Simulation summary

Formula, Space group, Method, Remark, Result
Mn2NiO6Ra, "C2/m, no. 12", DFT (r2SCAN), the magnetic order is undecided, largest atomic moment 2.53 μB; magnetisation 0.34 T; lead of parallel spins over the best other order -30 meV per magnetic atom
Cu2LaO4, "C2/c, no. 15", DFT (PBE), -, net magnetic moment 0.00 μB per atom